First-principles data

At the PBE+U level, O15 Sr6 V5 in P1, #1 shows a unit-cell edge length a of 7.106 Å, a lattice constant b of 7.153 Å and a unit cell dimension c of 7.156 Å.

When Hf (hcp, P63/mmc) is measured, the bulk modulus is 109 GPa. At the r2SCAN level, Hf in Fm-3m, #225 shows a bulk modulus of 106 GPa.

According to rSCAN, ordered Mg₀.₃₇₅Zn₀.₆₂₅O in P3m1, #156 (ordering with P3m1 symmetry, 25% of pairs unlike) (remark: doubtful: it includes the strain energy of another functional's geometry) has an E_form of -2.15 eV/atom.

At the PBE level, O3 Pb1 Ti1 in Pm-3m, #221 (in the PbZrO₃ lattice) shows a computed direct band gap of 1.724 eV.

At the LDA level, TaMoS3Se in P3m1 shows a mean density of states in a window of roughly ±0.2 eV centred on E_F of 0.434 states/eV per atom.

According to GW (G0W0@PBE), LaYO3 in P3m1 has a computed direct band gap of 6.180 eV.

At the MS2 level, Mg2CdZn5Se8 in R3m shows an electron effective mass of 0.13 m₀.

At the PBE+U level, Eu6 Ga16 Os7 in Fm-3m, #225 shows a cell volume per atom of 18.6 Å³ per atom.

At the PBE level, ordered Ta₀.₅Nb₀.₅Ni₃ in P4/mmm, #123 shows a crystal density of 10.39 g/cc, a mean NN distance of 2.600 Å, a unit-cell edge length a of 3.682 Å, a unit cell dimension c of 7.380 Å and an average Ni-site bond length (12 nearest neighbors) of 2.605 Å.

As measured, In1 Sb1 (F-43m) has a bulk modulus of 47.4 GPa (zincblende). At the PW91 level, In1 Sb1 shows a bulk modulus of 38 GPa.

At the PBEsol level, Pb1 Se1 Sn1 Te1 in P2₁/m, #11 (-2.4% (100) biaxial strain) (remark: doubtful) shows a strain energy per atom of 10.27 meV per atom.

According to GLLB-SC, B1 NaBr (under an applied pressure of 3 GPa) has an electron effective mass of 0.35 m₀.

At the PBEsol level, Ga4PAs3 in Cm (remark: without LO-TO splitting) shows a highest-frequency Γ mode without LO–TO splitting of 342 1/cm.

According to PET-MAD-S 1.6 (machine-learned potential), F5 Si1 Y3 in P-62m, #189 has an E_form of -3.27 eV/atom.

According to PBE, Y3Sc2AlN6 in P3m1 (-3% biaxial strain in the (0001) plane) has a mean in-plane normal stress in the tension-positive convention of -13.46 GPa.

At the PBEsol level, Co2 Mn1 Ni4 Ru1 in Pmm2, #25 (remark: doubtful) shows a mean density of states in a window of roughly ±0.2 eV centred on E_F of 1.365 states/eV per atom.